## monoclinic Co1 F5 Y1 [C2/c], neutral Co_{Y}, 28-atom supercell, elemental reference states
PBEsol results
E_form: 9.50 eV